At the r2SCAN+rVV10 level, monoclinic La₃C₂N₂ [C2/m] shows a net magnetic moment μ of 0.00 μ_B/atom.
According to r2SCAN, orthorhombic Ca₂YO₂(PO₄) [Cmc2₁] has a net magnetic moment μ of 0.00 μ_B/atom.
At the r2SCAN+rVV10 level, cubic RhAs₃ [Im-3] shows a net magnetic moment μ of 0.00 μ_B/atom.
At the r2SCAN+rVV10 level, BiScGeTe4 [Cm] shows a net magnetic moment μ of 0.00 μ_B/atom.
According to r2SCAN, tetragonal EuCuSF [P4/nmm] (remark: the magnetic order is undecided) has a net magnetic moment μ of 1.75 μ_B/atom.
According to r2SCAN, Ba(BrO3)Br [Pnma] has a net magnetic moment μ of 0.00 μ_B/atom.
According to r2SCAN, rhombohedral LuCu₄Be [R3m] has a net magnetic moment μ of 0.00 μ_B/atom.
According to r2SCAN, rhombohedral W₇Mo₂Ge [R-3m] has a net magnetic moment μ of 0.00 μ_B/atom.
According to PBE, trigonal LaZrOs₄ [P-3m1] has a net magnetic moment μ of 0.00 μ_B/atom.
According to r2SCAN, Li2UO4 [Cmce] has a net magnetic moment μ of 0.00 μ_B/atom.
According to r2SCAN, hexagonal TiAlB₄ [P6/mmm] has a net magnetic moment μ of 0.00 μ_B/atom.
According to r2SCAN, NbFeB [P-62m] has a net magnetic moment μ of 0.12 μ_B/atom.
According to r2SCAN, monoclinic Li₅TiN₃ [C2/m] has a net magnetic moment μ of 0.00 μ_B/atom.
According to r2SCAN, tetragonal Mg₂CuSb₂ [I-42d] has a net magnetic moment μ of 0.00 μ_B/atom.
At the r2SCAN level, fluorite-type CoSi₂ shows a net magnetic moment μ of 0.00 μ_B/atom.
According to r2SCAN, monoclinic Na₃Mg₂Al₂F₁₃ [Cm] has a net magnetic moment μ of 0.00 μ_B/atom.
At the r2SCAN level, La3CuSiS7 [P63] shows a net magnetic moment μ of 0.00 μ_B/atom.
At the rev-vdW-DF2 level, FrSbO3 [R-3] shows a net magnetic moment μ of 0.00 μ_B/atom.
According to r2SCAN, orthorhombic SrLu₁₁Ir₁₂ [Cmmm] has a net magnetic moment μ of 0.00 μ_B/atom.
According to r2SCAN, PtZn [Pm-3m] has a net magnetic moment μ of 0.00 μ_B/atom.
At the r2SCAN level, hexagonal SrIr₃B₂ [P6/mmm] shows a net magnetic moment μ of 0.00 μ_B/atom.
At the r2SCAN level, cubic Ca₆Sn₂ON [Fm-3m] shows a net magnetic moment μ of 0.00 μ_B/atom.
According to r2SCAN, ScRuP [P-62m] has a net magnetic moment μ of 0.00 μ_B/atom.
According to PBEsol, L10 PdCd has a net magnetic moment μ of 0.00 μ_B/atom.
At the r2SCAN level, orthorhombic Ag₃AsS₄ [Pmn2₁] shows a net magnetic moment μ of 0.00 μ_B/atom.
At the r2SCAN level, TbNi4Ga [F-43m] (remark: 4f moments left out) shows a net magnetic moment μ of 0.00 μ_B/atom.
At the r2SCAN+rVV10 level, tetragonal CsAuGa₂Al₄ [P4/mmm] shows a net magnetic moment μ of 0.00 μ_B/atom.
According to r2SCAN+rVV10, inverse perovskite Ba₃SiO has a net magnetic moment μ of 0.00 μ_B/atom.
At the r2SCAN level, tetragonal BiOCl [P4/nmm] shows a net magnetic moment μ of 0.00 μ_B/atom.
At the r2SCAN level, tetragonal YMg₂ [P4/nmm] shows a net magnetic moment μ of 0.00 μ_B/atom.
According to r2SCAN, rhombohedral Na₃ScF₆ [R3] has a net magnetic moment μ of 0.00 μ_B/atom.
At the r2SCAN level, LaN [Cmcm] shows a net magnetic moment μ of 0.00 μ_B/atom.